Computed values

Within r2SCAN+rVV10, a Mg cluster of 4 atoms on the Si(111) surface, each top Si site bearing a single CH<sub>3</sub> (most stable isomer lying flat on the surface) is found to have a closest Mg···Mg contact within the cluster of 3.09 Å, a shortest distance to a surface H atom of 3.16 Å, a q<sub>B</sub>(cluster) of 0.15 e, a sum of the Hirshfeld spin moments of the cluster atoms of 0.0 Bohr magnetons and a metal–support adhesion energy of the whole cluster, with the free cluster held in its adsorbed shape (positive if bound) of 0.52 eV. A Ga atom (bonded to 4 O; 3.17 Å from the defect) at an O vacancy (charge +2; the missing O was bonded to 2 Ga and 1 Zn; nearest metals Ga at 2.0 Å, Zn at 2.1 Å, Zn at 2.7 Å, Ga at 3.2 Å and Ga at 3.2 Å) in amorphous InGaZnO_x (In/Ga/Zn molar ratio 2/3/1) was studied in DFT-r2SCAN (remark: not checked against measurements; a learned potential made the glass; includes a lasting rearrangement of the glass; without the cell's charged background, about 0.2 eV higher per unit of positive charge; with the core hole its sign may differ), where its initial-state Ga 1s binding energy relative to the average for gallium in the defect-free film equals 0.53 eV and its initial-state chemical shift of the Ga 1s XPS binding energy from the same atom's defect-free value equals 0.26 eV. (0001)-oriented wurtzite Al<sub>0.86</sub>Sc<sub>0.14</sub>N between shorted (111)-oriented aluminum electrodes (8 cation layers thick, ordered alloy with zigzag minority-cation chains, fcc Al strained to match the film, abrupt interfaces, single domain, layers numbered from the interface the polarization points away from) was studied in r2SCAN+rVV10 (remark: not checked against measurements; an electrode reconstructed), where its local cation–anion polar displacement normal to the interface at cation plane 1 equals 0.54 Å, its local cation–anion polar displacement normal to the interface at cation plane 2 equals 0.56 Å, its local cation–anion polar displacement normal to the interface at cation plane 3 equals 0.57 Å, its local cation–anion polar displacement normal to the interface at cation plane 4 equals 0.56 Å, its local cation–anion polar displacement normal to the interface at cation plane 5 equals 0.56 Å and its local cation–anion polar displacement normal to the interface at cation plane 6 equals 0.56 Å. the reactant-side complex (gas-phase protolysis, RuF5 + CH3OH → Ru(CH3O)F4 + HF) (quartet) was studied in PBE0-D3(BJ)//ωB97X-D3(BJ) (remark: not checked against measurements), where its enthalpy change from the free reactants at 298 K equals -156.5 kJ mol⁻¹.